{"formula": "hydroxylated monoclinic HfO₂(-111) surface (2.3 terminal OH/nm², 2.3 bridging OH/nm²)", "case": "C atom (bonded to H, C and S; one of 2 alike) of intact adsorbed thiophene, coverage = 0.76/nm2", "xc": "r²SCAN ΔSCF on r²SCAN+rVV10 geometries", "remark": "its lab check passed, but had no case like this", "C 1s binding energy (referenced to the vacuum level of the adsorbate-free surface, calibrated to one measured line) [eV]": 290.06}
{"formula": "(101) face of alpha-cristobalite SiO₂ carrying 4.9 hydroxyls per square nanometre as single silanols", "case": "C atom (in C11H24N3Zr; bonded to H, 2 C and Zr; one of 5 alike) of reacted ZrCp(NMe2)3 (turned into C11H24N3Zr (with H from the slab, on O)), coverage = 0.61/nm2", "xc": "HSE06 ΔSCF on r²SCAN+rVV10 geometries", "remark": "its lab check passed, but had no case like this; other products may be lower", "C 1s binding energy (referenced to the vacuum level of the adsorbate-free surface, calibrated to one measured line) [eV]": 290.49}
{"formula": "bare Rh(111)", "case": "C atom (bonded to 3 H and N; one of 8 alike) of intact adsorbed Zr(NMe2)4, coverage 1.01 per nm²", "xc": "r²SCAN ΔSCF on r²SCAN+rVV10 geometries", "remark": "its lab check passed, but had no case like this", "C 1s core-electron binding energy (CEBE) from EF on a scale anchored to one measured line [eV]": 285.39}
{"formula": "uncovered (110) face of molybdenum", "case": "C atom (bonded to 3 H and Si; one of 3 alike) of intact adsorbed SiMe3(NMe2), coverage = 0.89/nm2", "xc": "PBEsol ΔSCF on r²SCAN+rVV10 geometries", "remark": "its lab check passed, but had no case like this; at best metastable, as a reacted form is lower", "C 1s core-electron binding energy (CEBE) from EF on a scale anchored to one measured line [eV]": 284.35}
{"formula": "uncovered (110) face of tungsten", "case": "C atom (bonded to 3 H and N; one of 6 alike) of intact adsorbed HfCp(NMe2)3, coverage = 0.88/nm2", "xc": "PBEsol ΔSCF on r²SCAN+rVV10 geometries", "remark": "its lab check passed, but had no case like this", "C 1s core-electron binding energy (CEBE) from EF on a scale anchored to one measured line [eV]": 285.47}
{"formula": "Ru(0001), with a quarter layer of O in hcp hollows (2×2)", "case": "C atom (in CH3; bonded to 3 H, and to Ru of the surface; one of 2 alike) of reacted GaMe3 (split into CH3Ga (on Ru) and 2 × CH3 (on Ru)), coverage 0.99 per nm²", "xc": "RPBE ΔSCF on r²SCAN+rVV10 geometries", "remark": "its lab check passed, but had no case like this; other products may be lower", "C 1s core-electron binding energy (CEBE) from EF on a scale anchored to one measured line [eV]": 282.55}
{"formula": "beta-Si₃N₄ (0001) (clean surface)", "case": "C atom (bonded to 3 H and Si; one of 3 alike) of intact adsorbed SiMe3(NMe2), coverage = 0.67/nm2", "xc": "HSE06 ΔSCF on r²SCAN+rVV10 geometries", "remark": "its lab check passed, but had no case like this; the surface is metastable, as it has a lower form; at best metastable, as a reacted form is lower", "C 1s binding energy (referenced to the vacuum level of the adsorbate-free surface, calibrated to one measured line) [eV]": 290.16}
{"formula": "gaseous methoxytrimethylsilane (SiMe3(OMe))", "case": "C atom (bonded to 3 H and Si; one of 3 alike), single molecule in vacuum", "xc": "r²SCAN ΔSCF on r²SCAN+rVV10 geometries", "C 1s photoelectron peak position on a vacuum-referenced binding-energy scale calibrated with one experimental line [eV]": 289.83, "C 1s core-level shift with respect to C bound to 4 H atoms in gaseous CH₄ [eV]": -1.01, "C 1s CLS in the initial-state approximation, relative to C bonded to 4 H in an isolated CH₄ molecule [eV]": -0.18, "screening contribution to the C 1s binding energy shift with respect to C bound to 4 H atoms in gaseous CH₄ [eV]": -0.83}